Computed values

B-tantalum pentoxide (C2/c, no. 15), B atom occupying a Ta lattice site; DD-RSH-CAM (remark: this charge state isn't settled); distance from the B atom to its nearest neighbour, O (charge -2): 1.34 Å; displacement of the B atom from the lattice site (charge -2): 1.14 Å
α-cristobalite SiO<sub>2</sub>(101) with 4.9 single Si-OH groups per nm², etch step (*O)3SiF + H2O(g) → (*O)2SiF(OH) + *OH (H2O breaking the Si-O back bond), 1.63 nm² cell; transition-state theory on rev-vdW-DF2//r²SCAN+rVV10 (remark: r2SCAN+rVV10 missed its lab check on barriers; a higher saddle may lie on the way); log10 of the rate of crossing the barrier in s⁻¹ (from the gas at 1 Torr, per free site, 25 °C): -15.2; log10 of the rate of crossing the barrier in s⁻¹ (from the gas at 1 Torr, per free site, 250 °C): -7.8; log10 of the rate of crossing the barrier in s⁻¹ (from the gas at 1 Torr, per free site, 600 °C): -3.7; log10 of the rate constant of crossing the barrier in s⁻¹ (from the adsorbed state, 25 °C): -14.5; log10 of the rate constant of crossing the barrier in s⁻¹ (from the adsorbed state, 250 °C): -3.0; log10 of the rate constant of crossing the barrier in s⁻¹ (from the adsorbed state, 600 °C): 3.1
H_i near the m-HfO<sub>2</sub>(001)/a-SiO<sub>2</sub> interface, 0.5 Å into the amorphous SiO2 from interface 1, bonded to 1 O at charge +1, bonded to 2 Hf at charge -1; DFT-r2SCAN (remark: one site in one model; shallow levels aren't counted; its depth differs with its charge); stable charge with the Fermi level at the VBM of monoclinic HfO2: 1 e; stable charge with the Fermi level at the CBM of monoclinic HfO2: -1 e
amorphous HfO<sub>2</sub> surface with an OH density of 6.7 nm⁻², reaction O-[C4H12NSi]* + Hf(OtBu)4 → O-Hf(OtBu)3* + [C4H12NSi]OtBu (Hf(OtBu)4 = tetrakis(tert-butoxo)hafnium) at a full inhibitor layer of bis(dimethylamino)dimethylsilane (bound by SiMe2(NMe2)2 + H* → SiC4H12N* + C2H7N; 1.7 per nm²), 1.19 nm² cell, gas at 10 Pa; transition-state theory on HSE06-D3(BJ)//r²SCAN+rVV10 (remark: not checked against measurements; crowded by its periodic images; from a constrained structure, not a true saddle; one patch of a glass that a learned potential made; the separated products may be too high; with estimated vibrations); log10 of the net rate per site in s⁻¹, ignoring competing reactions (150 °C): -21.8; log10 of the net rate per site in s⁻¹, ignoring competing reactions (250 °C): -18.5; log10 of the net rate per site in s⁻¹, ignoring competing reactions (350 °C): -16.2